Computed values

Within r2SCAN on HSE06 geometries, Pt replacing Zr in monoclinic ZrO2 (charge -3, spin 1/2, about C1 symmetry, nucleus: Zr with 7 O at 2.08 to 2.31 Å and 1 Pt at 2.79 Å, 2.79 Å from the atom with the most spin) (remark: hardly checked against measurements for such a metal; this charge is never the stable one; the isotropic part is numerically unsure by about 3 MHz; the isotropic part lacks core polarization; in a test radical the isotropic part was over 25% off the all-electron value) is found to have an isotropic ⁹¹Zr hyperfine coupling a of 1.91 MHz.
Within HSE, a pair made of Al replacing Hf and Ta replacing Hf in Hf1 O4 Zr1 (space group No. 7) (polar orthorhombic phase, Hf and Zr in alternate (001) planes, charge +1, spin 1/2, about C1 symmetry, nucleus: Zr with 7 O at 2.01 to 2.37 Å, 2.37 Å from the atom with the most spin) (remark: the isotropic part is numerically unsure by about 3 MHz; the isotropic part lacks core polarization) is found to have an isotropic ⁹¹Zr hyperfine coupling a of 3.87 MHz.